DFT results

reaction CrO$_{2}$Br$_{2}$(g) + e⁻ → CrO$_{2}$Br(g) + Br⁻(g)
functional: B2GP-PLYP-D3(BJ)//ωB97X-D3(BJ)
remark: not checked against measurements; the double hybrid and the other functionals disagree; spin-contaminated
minimum energy thermochemically required for the reaction at 0 K: 0.61 eV

underdense amorphous InGaZnO$_{4}$ of density 5.53 g/cm³, O atom (bonded to 2 In and 1 Zn; 3.54 Å from the defect) at interstitial H (charge +1; as a hydroxyl; nearest metals In at 2.6 Å, In at 2.6 Å, Ga at 2.8 Å, Zn at 3.1 Å and In at 3.1 Å)
functional: HSE06 on r2SCAN geometries
remark: such values missed their lab check; a learned potential made the glass; includes a lasting rearrangement of the glass
NQCC C_Q for ¹⁷O: 5.70 MHz